Computed values

anatase TiO2 co-doped with 1 Y on Ti and 1 F on O sites per 8 formula units (energetically most favorable arrangement found, no external stress, Cm space group, axes of the anatase parent cell with a ≤ b) was studied in r²SCAN+rVV10 (remark: not checked against measurements; functionals give different space groups; includes local shifts around the defects), where its mean Ti polar displacement ⟨ua⟩ equals 0.010 Å, its mean Ti polar displacement ⟨ub⟩ equals 0.000 Å and its site-averaged Ti polar displacement δc equals 0.054 Å. Within DFT-PBEsol, (La, Al) co-substituted perovskite SrTiO3 (1 La on Sr sites and 1 Al on Ti sites per 4 formula units) (energetically most favorable arrangement found, (001) epilayer at +3% biaxial strain, P1 space group, pseudocubic frame with a ≤ b) (remark: not checked against measurements; for one orientation of the dopants; omits the quantum motion that keeps real SrTiO3 non-polar; includes local shifts around the defects) is found to have a mean Ti polar displacement ⟨ua⟩ of 0.083 Å, a mean Ti polar displacement ⟨ub⟩ of 0.101 Å and a site-averaged Ti polar displacement δc of 0.004 Å. Within DFT-PBEsol, TiO2:Al,Ta (rutile, 1 Al_Ti + 1 Ta_Ti in 8 f.u.) (most stable configuration considered, (110) epilayer with +2% biaxial strain, P1 symmetry, undistorted rutile axes ordered so that a ≤ b) (remark: not checked against measurements; for one orientation of the dopants; undoped rutile TiO2 comes out much too soft; includes local shifts around the defects) is found to have a mean Ti polar displacement ⟨ua⟩ of 0.027 Å, a mean Ti polar displacement ⟨ub⟩ of 0.067 Å and a site-averaged Ti polar displacement δc of 0.057 Å. Within DFT (LDA), a SrTiO3/LaAlO3 superlattice (perovskite structure, (111) orientation) (2 cation planes alternating with 2, at zero stress, P1 space group, pseudo-cubic axes ordered a ≤ b ≤ c) (remark: not checked against measurements; functionals give different space groups; omits the quantum motion that keeps real SrTiO3 non-polar) is found to have a mean Ti polar displacement ⟨ua⟩ of 0.030 Å, a mean Ti polar displacement ⟨ub⟩ of 0.032 Å and a site-averaged Ti polar displacement δc of 0.028 Å. Er-doped rutile TiO2 with 2 Er replacing Ti and 1 O vacancy per 12 formula units (lowest-energy config. found, stress = 0, SG Pm, ideal rutile axes a ≤ b) was studied in DFT-PBEsol (remark: not checked against measurements; the rutile cell can't hold a distortion that may lower it; functionals disagree on whether it's polar; its symmetry isn't settled; undoped rutile TiO2 comes out much too soft; includes local shifts around the defects), where its mean Ti polar displacement ⟨ua⟩ equals 0.044 Å, its mean Ti polar displacement ⟨ub⟩ equals 0.044 Å and its site-averaged Ti polar displacement δc equals 0.023 Å. Within DFT-PBEsol, Sn-doped rutile TiO2 (4 Sn replacing Ti in 8 formula units) (space group Cm, single quasi-random configuration, relaxed stress-free cell, referred to ideal rutile axes with a ≤ b) (remark: not checked against measurements; undoped rutile TiO2 comes out much too soft; includes local shifts around the defects) is found to have a mean Ti polar displacement ⟨ua⟩ of 0.056 Å, a mean Ti polar displacement ⟨ub⟩ of 0.056 Å and a site-averaged Ti polar displacement δc of 0.006 Å. Within DFT (LDA), a perovskite cell of 4 SrTiO3 units with 1 of its strontium atoms replaced by barium ((001) film clamped to the lattice of SrRuO3, space group Pm, pseudocubic axes a ≤ b) (remark: not checked against measurements; for one orientation of the dopants; its symmetry isn't settled; omits the quantum motion that keeps real SrTiO3 non-polar; includes local shifts around the defects) is found to have a mean Ti polar displacement ⟨ua⟩ of 0.008 Å, a mean Ti polar displacement ⟨ub⟩ of 0.008 Å and a site-averaged Ti polar displacement δc of 0.063 Å.